Calculated properties

Task: estimate the r2SCAN+rVV10 with PBEsol's Born charges and ε∞ result for anatase-phase TiO2 with 1 Ti replaced by In and 1 O replaced by Cl in a cell of 8 formula units (space group P1, lowest-energy configuration sampled, fully relaxed at zero pressure, a ≤ b in the parent anatase frame, single domain, strain held fixed, 0 K) (remark: this method missed its lab check; functionals give different forms of the anatase cell; functionals disagree on how polar it is).
Answer: minimum principal static relative permittivity 17.0, intermediate principal value of the static permittivity tensor 19.6 and largest principal static dielectric constant 31.8